DFT results

low-k organosilicate glass (SiCOH) with a 2:3 CH3:Si ratio (Si27C18O45H54 supercell), reaction Si-CH3 + H2 → Si-H + CH4 of one molecule with one Si-CH3 bond, representative scissile bond of 1.83 Å, attacked Si center bearing 3 O and 1 C, departing C bearing 3 H and 1 Si, angled 109°, 110° and 113° from that bond by PBE0-D3(BJ) on r²SCAN+rVV10 geometries (remark: not checked against measurements; the glass is a bond-switching model) → energy of the pre-reaction complex relative to the gas-phase molecule and the bare glass -0.13 eV